Q: What does r2SCAN give for Mg4Pd9Al24 (P-1)?
A: The Pd 4d partial density of states at the Fermi level per eV per Pd atom is 0.092 and the Al 3p partial density of states at the Fermi level per eV per Al atom is 0.24.

Task: estimate the r2SCAN result for BaAt2·2H2O (C2/c).
Answer: volume per atom 20.0 A^3/atom

Task: estimate the r2SCAN result for Sr2PtAu3Al4 (P-4m2).
Answer: real part of the dielectric function at 633 nm -11 and imaginary part of the dielectric function at 633 nm 15

Task: estimate the r2SCAN+rVV10 result for Cs2Li2UTe4 (C2/m).
Answer: energy offset ΔE to the next same-spin valence band 0.46 eV